Formula	Functional	Remark	Bond dissociation enthalpy at 298 K [kJ/mol]
gas-phase reaction Cr(CO)5(OH2) → Cr(CO)5 + H2O	r2SCAN-D4//PBE0-D3(BJ)	this method missed its lab check; a structure keeps a stray imaginary mode	79.4